DFT results

compound	space group	system	lab value	method	remark	result
SrPbSe2	R-3m, #166	-	-	WC	-	average electron effective mass 0.20 m₀
SnSc2Te4	R-3m, #166	constrained to the GeSc2Te4 lattice	-	rVV10	doubtful: the gap is so narrow that the bands may be inverted	directionally averaged hole effective mass (harmonic mean) 0.644 m₀
ordered Ga0.75Al0.25N	Pm, #6	-	-	GFN1-xTB (tight binding)	-	volume per atom 12.8 Å3/atom
2H-aluminium phosphide	-	-	AlP (phase not stated): band gap 2.5 eV (indirect, at low temperature)	GW (G0W0 from PBE)	-	theoretical band gap 2.75 eV
ZrTe2 (zirconium ditelluride)	P-3m1, #164	-	-	r2SCAN+rVV10	-	volume per atom 31.0 Å3/atom
orthorhombic tantalum(V) nitride	-	-3% equibiaxial strain in (001), other strain components zero	-	DFT (PBEsol)	-	theoretical band gap 0.99 eV
VNbO4	I41md, #109	spin polarisation off	-	r2SCAN meta-GGA	doubtful: it includes the strain energy of another functional's geometry	ΔE with respect to the FM-initialized state 740.0 meV per V atom
ordered Sn0.5Ge0.5P	R3m, #160	-	-	PBE+D3(BJ)	doubtful	directionally averaged hole effective mass (harmonic mean) 0.314 m₀